{"compound": "SrAl2P2", "space_group": "P6_3/mmc, hexagonal", "system": "Pb-on-Al substitution, 1/12 substitution", "method": "r²SCAN50", "theoretical E_LUMO − E_HOMO [eV]": 0.000}
{"compound": "PdBi2MnO6", "space_group": "R3, rhombohedral", "system": "Cr-on-Mn substitution, 1/4 substitution", "method": "r²SCAN+rVV10", "remark": "not the ground state; doubtful: the moment doesn't fit the electron count, so bands are partly filled on this k-mesh", "theoretical E_LUMO − E_HOMO [eV]": 0.000}
{"compound": "MoO2Cl2", "space_group": "Cc", "system": "neutral Mo interstitial, 30-atom cell", "method": "HSE", "theoretical E_LUMO − E_HOMO [eV]": 1.091, "net spin magnetization integrated over the cell [Bohr magnetons]": 2}
{"compound": "monocalcium aluminate", "space_group": "P2_1/m, monoclinic", "system": "Pt-on-Al substitution (site 2 of 2), Pt doping level: 6.25%", "method": "CAM-B3LYP", "theoretical E_LUMO − E_HOMO [eV]": 6.013, "net spin magnetization integrated over the cell [Bohr magnetons]": 1, "maximum local spin moment [Bohr magnetons]": 0.631}